Simulation summary

Formula	Symmetry	Case	Method	Remark	Result
Ta	Im-3m	Ni on Ta's site at the 1/2⟨111⟩ edge dislocation, Burgers vector 1/2⟨111⟩, line along ⟨112⟩, glide plane (110), one defect per 8.0 Å of line	DFT (PBEsol)	-	Ni nearest-neighbour distance in bulk 2.79 Å; Lowdin charge of Ni, bulk 0.50 e
gallium phosphide	F-43m, #216	Ni on Ga's site at the Ga core of the perfect 60° dislocation, Burgers vector 1/2⟨110⟩, line along ⟨110⟩, glide plane (111), core structure: glide set, with a 5/7 ring and a single period, one defect per 15.4 Å of line	DFT (r2SCAN)	-	d_min(Ni–X) in bulk, X = any neighboring atom, charge state -1 2.27 Å; net charge on the nickel atom from Löwdin population analysis, for the bulk defect with total charge -1 0.83 e; Hirshfeld μ(Ni), bulk site, charge state -1 1.23 μ_B
extra Ni atom in ordinary-density amorphous SiO2 built by bond switching	-	total cell charge +2, mean over cells of the lowest-energy site	DFT (r2SCAN)	this method missed its lab check; the glass is a bond-switching model	dNN of Ni 2.00 Å